Calculated properties

## orthorhombic La3SbP (Pnma, No. 62)
r2SCAN+rVV10 results
mean net atomic charge of La from Bader analysis: 1.23 e
mean net atomic charge of Sb from Bader analysis: -1.80 e
mean net atomic charge of P from Bader analysis: -1.90 e

## tetragonal barium silver protactinium sulfide (BaAg2Pa2S7) (I4/mmm, No. 139)
r2SCAN+rVV10 results
volume: 23.9 A^3/atom